Computed values

crystal, space group, method, remark, electron effective mass m* [mₑ]
monoclinic Ag2Ga2SeSTe2, C2, r2SCAN, -, 0.12
trigonal HfSiC2, P3m1, PBEsol+SOC, -, 0.35
hexagonal AgAuAl2O4, P-6m2, TASK, -, 0.61
tetragonal MgLiCuSnSe4, I-4, HSE06, -, 0.19
orthorhombic Rb2PdF3Cl, Amm2, WC, doubtful, 2.28
trigonal Sc3Al2GaN6, P3m1, r2SCAN+D3(BJ), -, 0.30
trigonal ScAl5N6, P3m1, LAK, -, 1.01
Ba2Sb2S5, P21/c, LDA, -, 0.51
rhombohedral K3AuSeS, R3c, r2SCAN, -, 0.47
cubic LiHfIrGe, F-43m, r2SCAN, -, 0.43
rhombohedral Pb4SnS4Se, R3m, r2SCAN, doubtful, 0.15
monoclinic RbKAuAs, P2_1/m, optB88-vdW, -, 0.34
orthorhombic Fr2SeS2, Cmc2_1, r2SCAN+D3(BJ)-ATM+SOC, -, 0.60
tetragonal KCu2VO4, I-42m, SOGGA11, -, 1.14
Sr2CuAg3Te4, C222, r2SCAN, -, 0.27
monoclinic Ba2Hf3S8, C2/m, PBEsol, doubtful, 0.66
Cd3Hg3Se5Te, P3m1, HISS, -, 0.06
half-Heusler HfPtGe, -, HSE06, -, 0.85
trigonal Pb4SSeTe2, P3m1, HSE06, doubtful, 0.28
rhombohedral NaIrS2, R3m, WC, -, 0.34
trigonal K3Ta2BiO9, P-3m1, HISS, -, 0.49
Cd2MgZnS2Se2, Pm, AM05, -, 0.13
rhombohedral BaSrTe2, R3m, WC, -, 0.45
Na4OCl2, I4/mmm, PBEsol, -, 0.37
TlPbTeCl, R3m, MGGAC, doubtful, 0.47
Sr2CAs2BrI, Cm, r2SCAN, -, 2.36
tetragonal MgAl2GeN4, I-42m, r2SCAN, -, 0.34
SrSnSeO6, P312, PBEsol, -, 0.47
monoclinic Na2Hf2O5, C2/m, BEEF-vdW, -, 0.54
NaLiNb2S4, P-3m1, PBEsol, -, 0.55
orthorhombic Li3Zr3Pd2PtGa3, Imm2, r2SCAN, doubtful, 1.30
monoclinic Cd2Zn2Se3Te, C2, PBEsol, -, 0.07